Calculated properties

r²SCAN predicts that the V(Pt)× defect (site 2 of 2) in trigonal TaPt2S3Se3 (P3m1, no. 156) (36-atom cell) has an average DOS within approximately ±0.4 eV of the Fermi level of 0.270 states/eV per atom. r2SCAN+SOC predicts that Rh substituting for Ta in rock-salt TaC (Fm-3m) (1 in 16) (remark: doubtful) has an energy of substitution of 4.0 eV. HSE06 gives Zn2SnSiAs4 (I-42m) a unit-cell parameter a of 5.710 Å, a cell length c of 11.50 Å, a density ρ of 5.114 g/cm3, an average nearest-neighbor distance of 2.429 Å and a min. internuclear distance of 2.377 Å. LDA gives the V(Al)× defect (site 6 of 7) in triclinic ordered Ga0.125Al0.875P0.5As0.5 (P1, no. 1) (32-atom cell) (remark: doubtful: the moment doesn't fit the electron count, so bands are partly filled on this k-mesh) a total magnetic moment per cell of 1.301 Bohr magnetons and a largest single-site spin moment (m_max) of 0.434 Bohr magnetons. SevenNet-0 (machine-learned potential) predicts that the Ge(Si) defect in tetragonal Hf3Si2 (P4/mbm, no. 127) (1 in 12) has an energy of substitution of 0.3 eV. r²SCAN predicts that the P(Ni) defect in monoclinic NiWO4 (P2/c, no. 13) (1 in 4) (remark: not the ground state) has a total magnetic moment per cell of 5 Bohr magnetons and a largest single-site spin moment (m_max) of 1.674 Bohr magnetons. HSEsol predicts that the (0 0 1) perovskite YRuO3 surface (10.2 Å film) (remark: doubtful: a missing or small moment may come from starting with too little spin, or none) has a largest single-site spin moment (m_max) of 0.716 Bohr magnetons. rVV10 gives a two-dimensional crystal of rhombohedral La2PbI2 (R-3m, no. 166) (1 layer) a cleaving energy of 0.3 J/m2. LDA predicts that the Cu(Ni) defect in cubic ScMnNi4 (F-43m, no. 216) (1 in 16) has an average DOS within approximately ±0.4 eV of the Fermi level of 0.825 states/eV per atom, a spin polarisation of the electronic states near the Fermi level of -34.88 %, a total magnetic moment per cell of 20.79 Bohr magnetons and a largest single-site spin moment (m_max) of 4.021 Bohr magnetons. WC gives the (010) surface of MgBe2S3 (Cc) (10.9 Å film) (remark: doubtful: it includes the strain energy of another functional's geometry) a surface energy γ of 0.8 J/m2. GGA-PBEsol gives the V(Mg)× defect (12-fold site) in hexagonal BaMg6Ga4 (P-6m2, no. 187) (33-atom cell, from the pure elements) a defect formation energy of 0.8 eV. r²SCAN predicts that Sn substituting for Cr (site 2 of 4) in Cr2WMoN4 (P3m1) (25% Sn) has an average DOS within approximately ±0.4 eV of the Fermi level of 0.401 states/eV per atom, a spin polarisation of the electronic states near the Fermi level of 13.01 %, a total magnetic moment per cell of 6.079 Bohr magnetons and a largest single-site spin moment (m_max) of 2.327 Bohr magnetons.